Relaxed structures from a DFT study of these cases:
- bis(cyclopentadienyl)dihydridomolybdenum adsorbed on a full inhibitor layer of acetic acid (bound by AcOH + OH* → C2H3O2* + H2O; 3.4 per nm²) on amorphous SiO2 with 4.1 OH per nm²
- the reaction O-H* + MoCp2H2 → O-MoH(C5H5)2* + H2 (MoCp2H2 = bis(cyclopentadienyl)dihydridomolybdenum) at a full inhibitor layer of acetic acid (bound by AcOH + OH* → C2H3O2* + H2O; 3.4 per nm²) on amorphous SiO2 with 4.1 OH per nm²
- the reaction [C2H3O2]* + MoCp2H2 → H* + [C2H3O2]MoH(C5H5)2 (MoCp2H2 = bis(cyclopentadienyl)dihydridomolybdenum) at a full inhibitor layer of acetic acid (bound by AcOH + OH* → C2H3O2* + H2O; 3.4 per nm²) on amorphous SiO2 with 4.1 OH per nm²
- bis(cyclopentadienyl)dihydridomolybdenum adsorbed on a full inhibitor layer of acetic acid (bound by AcOH + OH* → C2H3O2* + H2O; 3.4 per nm²), less one molecule per cell, on amorphous SiO2 with 4.1 OH per nm²
- the reaction O-H* + MoCp2H2 → O-MoH(C5H5)2* + H2 (MoCp2H2 = bis(cyclopentadienyl)dihydridomolybdenum) at a full inhibitor layer of acetic acid (bound by AcOH + OH* → C2H3O2* + H2O; 3.4 per nm²), less one molecule per cell, on amorphous SiO2 with 4.1 OH per nm²
- the reaction [C2H3O2]* + MoCp2H2 → H* + [C2H3O2]MoH(C5H5)2 (MoCp2H2 = bis(cyclopentadienyl)dihydridomolybdenum) at a full inhibitor layer of acetic acid (bound by AcOH + OH* → C2H3O2* + H2O; 3.4 per nm²), less one molecule per cell, on amorphous SiO2 with 4.1 OH per nm²

They can include metastable forms and reference structures, such as a clean host or a free molecule. Learned potentials proposed many of the starting structures, and made any amorphous part.

A slab (C20H34MoO65Si29), relaxed in r2SCAN+rVV10 with the first 34 atoms held:
149
Lattice="12.0481 0 0 -0.1842 12.0409 0 0 0 27.5" pbc="T T F"
H 6.495 8.504 6
H 1.397 2.37 6.221
H 5.891 4.253 6.189
H 11.44 11.547 6.235
O 0.269 11.591 6.618
O 0.771 2.226 6.933
O 8.161 3.645 7.092
H 10.633 4.226 7.212
Si 6.606 3.958 7.436
Si 6.571 8.685 7.449
Si 0.771 0.764 7.654
O 7.192 10.182 7.743
H 2.94 4.14 7.884
Si 9.444 3.98 8.027
O 5.941 2.668 8.148
O 7.549 7.546 8.092
O 5.076 8.57 8.086
O 2.237 0.405 8.21
O 6.488 5.182 8.481
O 9.145 0.083 8.704
O 11.695 0.874 8.784
O 9.067 5.368 8.81
O 3.884 10.753 8.875
O 9.703 2.679 8.951
Si 7.654 6.183 8.968
Si 7.948 10.878 9
Si 3.326 0.06 9.347
Si 10.2 1.178 9.301
Si 4.285 9.267 9.312
O 8.806 9.659 9.647
O 2.968 8.441 9.835
O 6.863 11.426 10.101
O 5.329 9.28 10.562
O 2.308 11.819 10.685
Si 2.999 4.296 9.329
O 2.986 5.89 9.483
O 4.472 1.165 9.661
Si 5.352 2.522 9.656
O 4.372 3.75 9.987
O 1.792 3.567 10.128
O 7.305 6.46 10.518
Si 2.838 7.027 10.59
O 6.541 2.653 10.763
O 10.333 1.102 10.908
Si 9.202 9.474 11.215
O 1.409 6.8 11.322
O 10.691 9.988 11.483
O 11.743 3.279 11.567
O 4.133 7.039 11.586
Si 1.315 3.31 11.66
O 9.004 7.964 11.739
Si 7.11 11.483 11.711
O 9.05 3.176 11.769
Si 10.465 2.368 11.925
Si 4.971 8.406 11.922
Si 7.6 2.467 11.966
Si 7.664 7.079 11.959
Si 1.992 0.293 12.129
O 7.898 0.885 12.068
O 8.201 10.379 12.092
O 1.974 1.923 12.212
O 0.295 11.834 12.285
O 6.407 7.958 12.525
O 1.753 4.574 12.601
Si 1.213 6.1 12.789
Si 11.43 10.618 12.774
O 5.887 11.248 12.751
O 4.002 9.245 12.903
O 7.964 5.919 13.032
O 2.739 11.592 13.224
O 0.279 9.392 13.324
O 10.751 1.823 13.417
O 7.056 2.867 13.448
O 11.743 6.078 13.39
O 1.956 7.21 13.734
O 10.351 11.242 13.843
H 5.592 4.851 14.011
Si 3.344 10.288 13.962
H 5.076 6.492 14.345
Si 1.153 8.495 14.347
Si 10.24 0.692 14.434
Si 5.891 11.375 14.388
Si 8.539 5.716 14.526
O 9.195 4.249 14.622
O 6.126 0.879 14.797
O 8.704 1.063 14.766
Si 7.339 1.932 14.756
C 5.184 5.499 14.789
Si 11.269 6.536 14.888
O 9.686 6.832 14.852
O 2.291 9.489 14.912
O 4.517 10.772 14.947
O 7.135 10.471 14.977
H 4.213 5.134 15.115
O 0.958 0.142 15.284
O 0.055 7.854 15.366
H 9.394 3.914 15.526
O 1.537 4.869 15.454
O 7.394 5.983 15.664
H 9.417 9.522 15.796
O 10.951 0.765 15.928
O 11.482 5.367 16.04
C 6.119 5.58 15.951
O 7.186 2.813 16.124
C 0.159 0.32 16.171
C 0.609 4.713 16.21
C 7.634 10.582 16.248
H 8.131 8.529 16.448
H 4.909 8.453 16.533
C 8.617 9.502 16.54
H 2.905 6.971 16.653
O 7.306 11.468 16.992
O 9.174 3.203 17.078
O 5.822 5.373 17.095
C 8.002 2.921 17.199
H 1.466 3.185 17.404
H 11.71 3.261 17.437
C 0.592 3.83 17.408
H 3.844 10.755 17.446
C 5.038 8.854 17.526
H 9.014 9.624 17.544
C 0.399 0.057 17.621
C 2.593 7.006 17.686
H 1.042 8.637 17.712
H 1.271 11.923 17.805
H 11.698 11.205 17.902
C 4.453 10.07 18.011
H 0.018 0.875 18.23
C 1.615 7.895 18.242
H 0.615 4.466 18.297
H 6.935 1.651 18.484
C 7.294 2.683 18.48
H 6.425 3.342 18.524
H 6.414 7.372 18.508
H 3.795 5.353 18.607
C 5.842 8.283 18.568
C 3.059 6.131 18.721
Mo 3.647 8.289 19.177
H 7.958 2.861 19.32
C 4.913 10.245 19.344
C 1.481 7.551 19.618
C 5.758 9.162 19.681
C 2.356 6.476 19.906
H 4.646 11.058 19.999
H 2.878 9.381 20.206
H 0.836 8.041 20.329
H 6.236 9.013 20.636
H 4.136 7.799 20.711
H 2.491 6.02 20.873

A slab (C20H34MoO65Si29), relaxed in r2SCAN+rVV10 with the first 34 atoms held:
149
Lattice="12.0481 0 0 -0.1842 12.0409 0 0 0 27.5" pbc="T T F"
H 6.495 8.504 6
H 1.397 2.37 6.221
H 5.891 4.253 6.189
H 11.44 11.547 6.235
O 0.269 11.591 6.618
O 0.771 2.226 6.933
O 8.161 3.645 7.092
H 10.633 4.226 7.212
Si 6.606 3.958 7.436
Si 6.571 8.685 7.449
Si 0.771 0.764 7.654
O 7.192 10.182 7.743
H 2.94 4.14 7.884
Si 9.444 3.98 8.027
O 5.941 2.668 8.148
O 7.549 7.546 8.092
O 5.076 8.57 8.086
O 2.237 0.405 8.21
O 6.488 5.182 8.481
O 9.145 0.083 8.704
O 11.695 0.874 8.784
O 9.067 5.368 8.81
O 3.884 10.753 8.875
O 9.703 2.679 8.951
Si 7.654 6.183 8.968
Si 7.948 10.878 9
Si 3.326 0.06 9.347
Si 10.2 1.178 9.301
Si 4.285 9.267 9.312
O 8.806 9.659 9.647
O 2.968 8.441 9.835
O 6.863 11.426 10.101
O 5.329 9.28 10.562
O 2.308 11.819 10.685
Si 3.002 4.298 9.329
O 2.994 5.891 9.481
O 4.473 1.164 9.661
Si 5.353 2.521 9.656
O 4.373 3.749 9.988
O 1.793 3.573 10.13
O 7.303 6.46 10.518
Si 2.839 7.027 10.589
O 6.543 2.652 10.762
O 10.333 1.102 10.908
Si 9.202 9.474 11.215
O 1.408 6.793 11.316
O 10.69 9.989 11.484
O 11.744 3.279 11.565
O 4.131 7.041 11.589
Si 1.316 3.312 11.66
O 9.002 7.963 11.739
Si 7.11 11.484 11.711
O 9.052 3.176 11.771
Si 10.467 2.368 11.925
Si 4.97 8.407 11.922
Si 7.602 2.468 11.966
Si 7.661 7.08 11.959
Si 1.99 0.294 12.128
O 7.901 0.885 12.068
O 8.198 10.377 12.092
O 1.974 1.925 12.211
O 0.291 11.841 12.284
O 6.406 7.959 12.525
O 1.751 4.572 12.608
Si 1.21 6.1 12.786
Si 11.429 10.623 12.774
O 5.888 11.254 12.752
O 4.003 9.251 12.899
O 7.958 5.919 13.032
O 2.733 11.595 13.227
O 0.284 9.4 13.318
O 10.756 1.824 13.418
O 7.056 2.869 13.446
O 11.74 6.078 13.386
O 1.953 7.212 13.726
O 10.342 11.245 13.838
H 5.592 4.834 14.034
Si 3.342 10.29 13.961
H 5.077 6.48 14.337
Si 1.154 8.499 14.342
Si 10.241 0.694 14.435
Si 5.891 11.382 14.389
Si 8.535 5.719 14.525
O 9.193 4.254 14.624
O 6.128 0.885 14.801
O 8.708 1.074 14.767
Si 7.341 1.939 14.758
C 5.184 5.496 14.8
O 9.681 6.838 14.844
Si 11.264 6.542 14.881
O 2.297 9.481 14.91
O 4.515 10.78 14.944
O 7.132 10.478 14.981
H 4.212 5.139 15.132
O 0.927 0.002 15.308
O 0.049 7.862 15.355
H 9.393 3.92 15.529
O 1.542 4.906 15.479
O 7.395 5.989 15.668
H 9.416 9.515 15.806
O 10.959 0.763 15.925
O 11.475 5.382 16.043
C 6.117 5.6 15.962
O 7.184 2.825 16.123
C 0.136 0.243 16.185
C 0.612 4.751 16.233
C 7.641 10.59 16.248
H 8.114 8.529 16.435
H 4.905 8.547 16.542
C 8.609 9.496 16.542
H 2.925 7.046 16.653
O 7.335 11.488 16.988
O 9.173 3.211 17.08
O 5.817 5.423 17.11
C 7.999 2.931 17.2
C 0.599 3.89 17.448
H 3.85 10.861 17.44
H 1.495 3.276 17.473
H 11.737 3.29 17.466
C 5.027 8.95 17.536
C 0.359 0.012 17.644
H 8.997 9.606 17.55
C 2.592 7.095 17.678
H 1.034 8.721 17.652
H 1.118 11.533 17.803
C 4.445 10.17 18.012
H 11.391 11.48 18.057
H 0.37 0.969 18.168
C 1.601 7.99 18.203
H 0.58 4.54 18.326
H 6.922 1.666 18.481
C 7.288 2.696 18.48
H 6.424 3.36 18.523
H 6.381 7.458 18.533
H 3.776 5.455 18.645
C 5.816 8.375 18.586
C 3.038 6.235 18.735
Mo 3.614 8.399 19.172
H 7.952 2.868 19.321
C 4.893 10.343 19.35
C 1.44 7.665 19.58
C 5.728 9.256 19.697
C 2.311 6.595 19.9
H 4.626 11.159 20.001
H 2.828 9.502 20.176
H 0.78 8.163 20.271
H 4.074 7.929 20.721
H 6.197 9.106 20.656
H 2.427 6.153 20.875

A slab (C20H34MoO65Si29), relaxed in r2SCAN+rVV10 with the first 34 atoms held:
149
Lattice="12.0481 0 0 -0.1842 12.0409 0 0 0 27.5" pbc="T T F"
H 6.495 8.504 6
H 1.397 2.37 6.221
H 5.891 4.253 6.189
H 11.44 11.547 6.235
O 0.269 11.591 6.618
O 0.771 2.226 6.933
O 8.161 3.645 7.092
H 10.633 4.226 7.212
Si 6.606 3.958 7.436
Si 6.571 8.685 7.449
Si 0.771 0.764 7.654
O 7.192 10.182 7.743
H 2.94 4.14 7.884
Si 9.444 3.98 8.027
O 5.941 2.668 8.148
O 7.549 7.546 8.092
O 5.076 8.57 8.086
O 2.237 0.405 8.21
O 6.488 5.182 8.481
O 9.145 0.083 8.704
O 11.695 0.874 8.784
O 9.067 5.368 8.81
O 3.884 10.753 8.875
O 9.703 2.679 8.951
Si 7.654 6.183 8.968
Si 7.948 10.878 9
Si 3.326 0.06 9.347
Si 10.2 1.178 9.301
Si 4.285 9.267 9.312
O 8.806 9.659 9.647
O 2.968 8.441 9.835
O 6.863 11.426 10.101
O 5.329 9.28 10.562
O 2.308 11.819 10.685
Si 2.995 4.293 9.329
O 2.973 5.886 9.49
O 4.472 1.165 9.66
Si 5.35 2.523 9.655
O 4.37 3.751 9.986
O 1.789 3.554 10.12
O 7.305 6.457 10.52
Si 2.834 7.029 10.593
O 6.54 2.654 10.76
O 10.333 1.102 10.908
Si 9.202 9.474 11.215
O 1.405 6.815 11.328
O 10.69 9.987 11.487
O 11.738 3.282 11.564
O 4.131 7.039 11.587
Si 1.311 3.307 11.654
O 9.002 7.964 11.739
Si 7.11 11.484 11.711
O 9.047 3.177 11.77
Si 10.463 2.37 11.925
Si 4.97 8.405 11.922
Si 7.597 2.469 11.965
Si 7.662 7.08 11.959
Si 1.993 0.289 12.132
O 7.895 0.886 12.069
O 8.199 10.379 12.092
O 1.963 1.92 12.211
O 0.304 11.813 12.298
O 6.405 7.957 12.525
O 1.755 4.577 12.582
O 5.887 11.247 12.749
Si 1.211 6.1 12.788
Si 11.423 10.609 12.786
O 4.003 9.245 12.902
O 7.962 5.924 13.038
O 2.754 11.6 13.223
O 10.75 1.827 13.417
O 7.046 2.871 13.443
O 11.74 6.073 13.388
O 0.24 9.369 13.354
O 1.952 7.201 13.745
O 10.34 11.248 13.843
H 5.597 4.882 14.036
Si 3.343 10.288 13.962
Si 10.235 0.699 14.437
H 5.02 6.497 14.404
Si 1.149 8.487 14.364
Si 5.889 11.379 14.384
Si 8.534 5.722 14.532
O 9.173 4.249 14.635
O 6.12 0.882 14.793
O 8.7 1.08 14.767
Si 7.33 1.94 14.752
C 5.177 5.502 14.83
Si 11.271 6.518 14.89
O 9.69 6.828 14.859
O 2.281 9.497 14.898
O 4.521 10.767 14.949
O 7.137 10.481 14.979
H 4.225 5.098 15.165
O 0.955 0.178 15.266
O 1.495 4.77 15.393
O 0.068 7.823 15.392
H 9.372 3.919 15.541
O 7.394 6.006 15.673
H 9.39 9.484 15.802
O 10.943 0.762 15.931
O 11.472 5.333 16.029
C 6.124 5.612 15.98
O 7.162 2.822 16.12
C 0.158 0.315 16.161
C 0.573 4.627 16.16
C 7.638 10.599 16.247
H 8.088 8.541 16.494
H 5.065 8.733 16.581
C 8.6 9.504 16.555
H 2.488 6.623 16.781
O 7.325 11.498 16.983
O 9.14 3.211 17.094
O 5.836 5.437 17.133
C 7.968 2.923 17.203
H 1.397 3.037 17.292
C 0.546 3.712 17.334
H 11.647 3.175 17.37
H 4.134 11.066 17.489
C 0.399 0.003 17.599
C 5.02 9.031 17.617
H 9.012 9.643 17.551
C 2.331 6.789 17.834
H 1.261 11.808 17.768
H 0.447 7.977 17.893
H 11.659 11.173 17.868
H 2.31 9.537 18.004
C 4.539 10.277 18.1
H 0.065 0.825 18.231
H 0.612 4.324 18.238
C 1.237 7.48 18.43
H 6.918 1.63 18.476
C 7.251 2.671 18.477
H 6.365 3.307 18.511
H 5.912 7.297 18.71
H 4.042 5.708 18.775
C 5.467 8.278 18.752
C 3.148 6.296 18.905
Mo 3.255 8.524 18.959
H 7.903 2.863 19.323
C 4.673 10.295 19.507
C 1.382 7.429 19.836
C 5.242 9.062 19.93
C 2.563 6.703 20.148
H 2.498 9.52 20.092
H 4.373 11.102 20.156
H 0.719 7.888 20.552
H 5.502 8.796 20.942
H 2.92 6.47 21.138

A slab (C10H22O65Si29), relaxed in r2SCAN+rVV10 with the first 34 atoms held:
126
Lattice="12.0481 0 0 -0.1842 12.0409 0 0 0 27.5" pbc="T T F"
H 6.495 8.504 6
H 1.397 2.37 6.221
H 5.891 4.253 6.189
H 11.44 11.547 6.235
O 0.269 11.591 6.618
O 0.771 2.226 6.933
O 8.161 3.645 7.092
H 10.633 4.226 7.212
Si 6.606 3.958 7.436
Si 6.571 8.685 7.449
Si 0.771 0.764 7.654
O 7.192 10.182 7.743
H 2.94 4.14 7.884
Si 9.444 3.98 8.027
O 5.941 2.668 8.148
O 7.549 7.546 8.092
O 5.076 8.57 8.086
O 2.237 0.405 8.21
O 6.488 5.182 8.481
O 9.145 0.083 8.704
O 11.695 0.874 8.784
O 9.067 5.368 8.81
O 3.884 10.753 8.875
O 9.703 2.679 8.951
Si 7.654 6.183 8.968
Si 7.948 10.878 9
Si 3.326 0.06 9.347
Si 10.2 1.178 9.301
Si 4.285 9.267 9.312
O 8.806 9.659 9.647
O 2.968 8.441 9.835
O 6.863 11.426 10.101
O 5.329 9.28 10.562
O 2.308 11.819 10.685
Si 3 4.298 9.33
O 2.983 5.892 9.469
O 4.471 1.165 9.66
Si 5.353 2.522 9.659
O 4.373 3.751 9.984
O 1.794 3.58 10.145
O 7.313 6.455 10.519
Si 2.843 7.023 10.584
O 6.535 2.639 10.776
O 10.331 1.102 10.91
Si 9.214 9.486 11.209
O 1.414 6.788 11.319
O 10.697 10.017 11.483
O 11.743 3.268 11.58
O 4.143 7.027 11.57
Si 1.317 3.312 11.674
O 9.022 7.974 11.714
Si 7.112 11.478 11.709
O 9.039 3.18 11.773
Si 10.452 2.371 11.924
Si 7.684 7.088 11.949
Si 4.977 8.389 11.916
Si 7.592 2.461 11.983
Si 2.011 0.293 12.137
O 7.901 0.876 12.082
O 8.209 10.381 12.09
O 1.982 1.924 12.218
O 0.318 11.828 12.32
O 6.419 7.958 12.517
O 1.733 4.571 12.631
O 5.883 11.225 12.737
Si 1.215 6.109 12.794
Si 11.421 10.63 12.789
O 3.992 9.226 12.885
O 8.049 5.964 13.036
O 2.78 11.599 13.224
O 10.694 1.853 13.435
O 11.749 6.089 13.415
O 0.221 9.383 13.369
O 7.07 2.838 13.473
O 1.953 7.231 13.724
O 10.34 11.274 13.848
Si 3.356 10.272 13.949
Si 1.149 8.501 14.361
Si 5.903 11.315 14.373
Si 10.208 0.713 14.453
Si 8.418 5.986 14.605
O 5.624 5.393 14.686
O 6.113 0.815 14.801
O 8.684 1.074 14.849
Si 7.291 1.905 14.784
Si 11.273 6.563 14.906
O 9.715 6.944 14.855
O 2.275 9.517 14.899
O 7.202 10.448 14.908
O 4.545 10.695 14.949
O 8.829 4.515 15.094
O 0.99 0.358 15.224
C 5.926 6.359 15.339
H 4.577 3.08 15.389
O 0.103 7.84 15.42
O 7.228 6.741 15.478
O 1.543 4.927 15.584
H 3.963 6.977 15.84
H 9.509 9.812 15.771
O 10.952 0.776 15.936
H 8.402 4.134 15.873
H 5.184 8.291 15.87
O 11.435 5.359 16.031
C 0.195 0.408 16.128
C 4.988 7.24 16.089
O 7.174 2.781 16.162
C 0.546 4.692 16.222
C 7.534 10.483 16.236
C 4.766 2.985 16.46
H 8.467 8.618 16.51
C 8.747 9.673 16.537
H 4.666 1.931 16.722
C 6.142 3.461 16.775
H 4.047 3.596 16.999
O 6.876 11.1 17.033
H 11.573 3.069 17.136
H 5.164 7.091 17.157
H 1.312 3.037 17.314
C 0.424 3.663 17.298
O 6.432 4.358 17.516
H 9.118 9.927 17.527
C 0.482 0.051 17.55
H 1.556 0.028 17.718
H -0.109 11.094 17.734
H 12.032 0.734 18.236
H 0.308 4.166 18.261

A slab (C20H34MoO65Si29), relaxed in r2SCAN+rVV10 with the first 34 atoms held:
149
Lattice="12.0481 0 0 -0.1842 12.0409 0 0 0 27.5" pbc="T T F"
H 6.495 8.504 6
H 1.397 2.37 6.221
H 5.891 4.253 6.189
H 11.44 11.547 6.235
O 0.269 11.591 6.618
O 0.771 2.226 6.933
O 8.161 3.645 7.092
H 10.633 4.226 7.212
Si 6.606 3.958 7.436
Si 6.571 8.685 7.449
Si 0.771 0.764 7.654
O 7.192 10.182 7.743
H 2.94 4.14 7.884
Si 9.444 3.98 8.027
O 5.941 2.668 8.148
O 7.549 7.546 8.092
O 5.076 8.57 8.086
O 2.237 0.405 8.21
O 6.488 5.182 8.481
O 9.145 0.083 8.704
O 11.695 0.874 8.784
O 9.067 5.368 8.81
O 3.884 10.753 8.875
O 9.703 2.679 8.951
Si 7.654 6.183 8.968
Si 7.948 10.878 9
Si 3.326 0.06 9.347
Si 10.2 1.178 9.301
Si 4.285 9.267 9.312
O 8.806 9.659 9.647
O 2.968 8.441 9.835
O 6.863 11.426 10.101
O 5.329 9.28 10.562
O 2.308 11.819 10.685
Si 3.001 4.323 9.327
O 3.018 5.917 9.442
Si 5.338 2.523 9.647
O 4.465 1.166 9.655
O 4.36 3.75 9.983
O 1.783 3.677 10.176
O 7.385 6.4 10.562
Si 2.856 7.026 10.575
O 6.517 2.637 10.757
O 10.312 1.096 10.91
Si 9.205 9.47 11.215
O 1.408 6.808 11.277
O 11.729 3.266 11.541
O 10.681 10.05 11.456
O 4.14 7.02 11.573
O 9.025 3.207 11.66
Si 1.293 3.362 11.689
Si 7.118 11.476 11.698
O 9.022 7.968 11.758
Si 10.425 2.398 11.879
Si 7.598 2.482 11.935
Si 4.985 8.382 11.912
Si 7.708 7.033 12.027
Si 2 0.345 12.119
O 7.864 0.891 12.101
O 8.222 10.396 12.089
O 2.011 1.984 12.196
O 0.278 11.952 12.27
O 6.426 7.947 12.49
O 1.599 4.628 12.693
Si 1.101 6.19 12.747
Si 11.4 10.729 12.729
O 5.867 11.154 12.67
O 3.967 9.222 12.861
O 8.035 5.986 13.226
O 2.744 11.628 13.215
O 11.609 6.298 13.283
O 0.296 9.532 13.263
O 10.583 1.95 13.419
O 7.141 2.944 13.419
O 1.858 7.253 13.74
O 10.316 11.364 13.799
Si 3.348 10.293 13.91
H 4.952 3.389 14.156
Si 1.108 8.604 14.307
Si 5.893 11.315 14.294
Si 10.137 0.786 14.425
O 6.063 0.838 14.577
Si 7.192 1.964 14.712
O 5.409 6 14.695
Si 11.231 6.715 14.835
O 8.614 1.163 14.88
Si 8.248 6.207 14.859
O 9.676 7.029 14.947
O 2.27 9.558 14.879
O 7.234 10.546 14.875
O 4.546 10.706 14.9
O 0.985 0.9 15.07
C 4.499 3.279 15.138
H 4.017 2.299 15.192
H 3.758 4.058 15.262
C 5.799 6.969 15.302
O 7.088 7.372 15.262
O -0.021 8.056 15.32
O 11.906 5.472 15.696
H 3.917 7.806 15.827
O 10.937 0.862 15.877
C 0.238 0.805 16.011
O 6.726 2.795 16.032
O 8.265 5.085 15.961
H 9.055 9.163 15.995
C 5.504 3.38 16.247
H 1.534 3.74 16.161
C 4.934 7.783 16.211
C 7.501 10.627 16.209
H 9.102 2.67 16.367
H 5.305 8.791 16.374
H 9.596 10.795 16.364
C 8.825 10.053 16.578
H 2.643 4.979 16.787
C 0.622 5.587 16.825
C 1.663 4.513 16.915
O 6.725 11.145 16.973
H 11.367 3.622 17.221
H 4.911 7.265 17.174
H 7.5 7.631 17.215
O 5.283 3.887 17.314
C 0.654 0.595 17.43
C 9.3 2.885 17.392
H 1.718 0.785 17.536
H 10.204 5.75 17.519
O 0.469 6.455 17.639
H 8.835 9.855 17.646
H 0.267 11.595 17.694
C 10.503 3.457 17.837
H 1.664 4.087 17.918
H 0.065 1.221 18.101
Mo 8.846 5.057 18.141
C 7.813 7.172 18.134
H 9.904 7.919 18.314
H 7.376 2.405 18.399
C 8.377 2.798 18.45
H 6.024 5.957 18.731
C 9.094 7.322 18.701
C 7.041 6.263 18.904
C 10.352 3.778 19.217
H 3.785 5 19.282
C 9.037 3.352 19.595
H 3.401 5.476 19.705
H 11.113 4.191 19.859
C 9.158 6.495 19.852
C 7.882 5.852 19.987
H 9.998 6.417 20.523
H 8.638 3.379 20.594
H 7.572 5.228 20.807

A slab (C20H32MoO65Si29), relaxed in r2SCAN+rVV10 with the first 34 atoms held:
147
Lattice="12.0481 0 0 -0.1842 12.0409 0 0 0 27.5" pbc="T T F"
H 6.495 8.504 6
H 1.397 2.37 6.221
H 5.891 4.253 6.189
H 11.44 11.547 6.235
O 0.269 11.591 6.618
O 0.771 2.226 6.933
O 8.161 3.645 7.092
H 10.633 4.226 7.212
Si 6.606 3.958 7.436
Si 6.571 8.685 7.449
Si 0.771 0.764 7.654
O 7.192 10.182 7.743
H 2.94 4.14 7.884
Si 9.444 3.98 8.027
O 5.941 2.668 8.148
O 7.549 7.546 8.092
O 5.076 8.57 8.086
O 2.237 0.405 8.21
O 6.488 5.182 8.481
O 9.145 0.083 8.704
O 11.695 0.874 8.784
O 9.067 5.368 8.81
O 3.884 10.753 8.875
O 9.703 2.679 8.951
Si 7.654 6.183 8.968
Si 7.948 10.878 9
Si 3.326 0.06 9.347
Si 10.2 1.178 9.301
Si 4.285 9.267 9.312
O 8.806 9.659 9.647
O 2.968 8.441 9.835
O 6.863 11.426 10.101
O 5.329 9.28 10.562
O 2.308 11.819 10.685
Si 3.016 4.309 9.322
O 3.077 5.904 9.411
O 4.475 1.158 9.658
Si 5.354 2.514 9.661
O 4.363 3.731 9.993
O 1.785 3.667 10.164
O 7.352 6.406 10.546
Si 2.876 7.011 10.537
O 6.515 2.638 10.796
O 10.292 1.08 10.911
O 1.401 6.778 11.163
Si 9.186 9.456 11.218
O 11.704 3.242 11.526
O 10.671 10.008 11.467
O 4.13 7.019 11.57
O 9.016 3.177 11.745
Si 1.267 3.345 11.664
Si 7.1 11.472 11.704
O 8.992 7.953 11.758
Si 10.417 2.36 11.905
Si 4.973 8.384 11.912
Si 7.572 2.474 12.007
Si 7.68 7.015 12.012
Si 1.974 0.318 12.116
O 7.845 0.88 12.13
O 8.2 10.383 12.088
O 1.962 1.963 12.208
O 0.259 11.903 12.261
O 6.403 7.925 12.504
Si 1.071 6.2 12.632
O 1.553 4.63 12.652
Si 11.39 10.68 12.744
O 5.842 11.165 12.675
O 3.963 9.223 12.865
O 11.567 6.364 13.099
O 7.993 5.911 13.156
O 2.706 11.6 13.218
O 0.253 9.481 13.31
O 10.652 1.883 13.436
O 7.126 2.919 13.508
O 1.843 7.229 13.637
O 10.291 11.306 13.798
Si 3.31 10.269 13.924
Si 1.09 8.525 14.307
Si 5.864 11.311 14.304
Si 10.158 0.725 14.44
O 6.078 0.827 14.628
O 5.521 5.634 14.708
Si 11.172 6.624 14.678
Si 7.24 1.926 14.79
Si 8.219 6.074 14.791
O 8.654 1.116 14.88
H 0.359 2.91 14.915
O 9.626 6.937 14.85
O 2.256 9.478 14.876
O 7.176 10.476 14.86
O 4.498 10.733 14.907
H 2.096 3.284 15.031
C 5.769 6.722 15.182
O 7.031 7.195 15.238
O 0.916 0.116 15.26
H 3.797 7.462 15.3
O -0.024 7.876 15.293
O 11.654 5.206 15.376
C 1.128 3.377 15.521
H 4.652 3.537 15.488
C 0.859 4.827 15.77
O 8.295 4.899 15.839
C 4.748 7.61 15.803
H 5.045 8.654 15.808
H 9.584 10.181 15.849
O 10.924 0.784 15.91
H 4.047 1.911 15.878
C 0.145 0.381 16.148
O 6.903 2.594 16.225
H 8.674 8.753 16.218
C 7.509 10.528 16.183
C 4.491 2.82 16.293
H 10.383 3.388 16.266
O 1.631 5.583 16.295
H 1.203 2.872 16.487
C 8.778 9.805 16.481
H 4.611 7.296 16.842
C 5.771 2.438 16.972
H 3.804 3.228 17.033
O 6.821 11.11 16.982
H 5.724 5.3 17.202
C 10.252 3.501 17.327
H 7.221 7.553 17.451
H 9.025 9.916 17.533
C 0.442 0.311 17.609
H 9.566 6.317 17.564
H 1.506 0.166 17.769
H 8.659 2 17.791
H 11.659 5.173 17.816
Mo 8.621 5.018 18.038
C 6.331 5.578 18.048
H 11.754 11.511 18.036
H 0.08 1.211 18.109
O 5.854 2.064 18.109
C 9.292 2.811 18.107
C 10.894 4.481 18.121
C 7.172 6.739 18.15
C 6.522 4.798 19.189
C 9.338 3.396 19.411
H 6.085 3.83 19.372
C 10.321 4.438 19.419
C 7.883 6.662 19.39
H 8.542 7.412 19.795
C 7.482 5.454 20.013
H 8.748 3.07 20.252
H 10.615 5.049 20.257
H 7.841 5.091 20.963
